W<sub>2</sub>Ca<sub>3</sub>N<sub>6</sub>, (101) surface slab, film thickness ~8 Å, plane indexed on the ordered lattice, As replacing the outermost N atoms by DFT (PBEsol) → computed bandgap energy 0.65 eV
InGa2AlP4 (P3m1) by HSE12s → computed largest gap near E<sub>F</sub> 1.881 eV, computed energy separation between the highest filled and lowest empty states 1.881 eV